First-principles data

Task: estimate the PBEsol on HSE06 geometries result for an N dangling bond (backed by two Si and one Al) (charge 0; spin moment 1 μB; 1.1 Å into the amorphous Si3N4 from the interface at the metal face (0001) of Al0.25Ga0.75N; nearest its centre are N at 0.0 Å, Si at 1.7 Å and Si at 1.8 Å) in a stack of Si<sub>3</sub>N<sub>4</sub>/Al<sub>0.25</sub>Ga<sub>0.75</sub>N (polar faces) (remark: atoms' shifts narrowly missed their lab check; one small model of the interface; the carrier is trapped on other atoms nearby).
Answer: initial-state contribution to the defect-induced N 1s binding-energy shift of an atom 0.0 Å from the defect's center -1.25 eV, initial-state contribution to the defect-induced Si 2p binding-energy shift of an atom 1.7 Å from the defect's center -0.23 eV, initial-state contribution to the defect-induced Si 2p binding-energy shift of an atom 1.8 Å from the defect's center -0.41 eV, initial-state contribution to the defect-induced Al 2p binding-energy shift of an atom 1.9 Å from the defect's center -0.24 eV, initial-state contribution to the defect-induced N 1s binding-energy shift of an atom 2.6 Å from the defect's center 0.81 eV and initial-state ΔBE(N 1s) due to the defect (single atom, lower ΔBE of 2 site types 2.8 Å from defect center) -0.13 eV